Calculated properties

Task: estimate the PBEsol result for Ru2CuNi (space group Pmmm) (-1.5% (001) biaxial strain).
Answer: a-axis lattice constant 2.526 Å, unit-cell parameter b 3.678 Å, c 5.220 Å, ρ_calc 11.11 g/cm^3, avg. NN distance rNN 2.526 Å and shortest center-to-vertex distance in the Cu coordination polyhedron 2.526 Å

Task: estimate the r2SCAN result for Ba3HfTi2O9 (space group Pmm2) (+0.8% (001) biaxial strain).
Answer: electron effective mass 0.90 m0